We ran r2SCAN meta-GGA on the As$_{\mathrm{Si}}$–O$_{\mathrm{i}}$ complex in low quartz (silicon dioxide) (q = +1, point group C1) and found that its bond length r(O–O) in the defect center is 1.473 angstrom and its net spin magnetic moment is 0 μB.